{"formula": "amorphous InGaZnO4 of low density (5.24 g/cm³)", "case": "Zn atom (bonded to 3 O; 3.28 Å from the defect) at an O vacancy holding one H (charge -1; as H on metal; the missing O was bonded to 2 Ga and 1 Zn; nearest metals Ga at 2.0 Å, Ga at 2.2 Å, In at 2.6 Å, Zn at 2.6 Å and Ga at 3.3 Å)", "xc": "HSE06 on r2SCAN geometries", "remark": "such values missed their lab check; a learned potential made the glass; it may ionize in a larger cell; metals trap two of the electrons, and in HSE06 such forms are almost never as stable as charge +1", "quadrupole coupling C_Q of ⁶⁷Zn [MHz]": 52.0}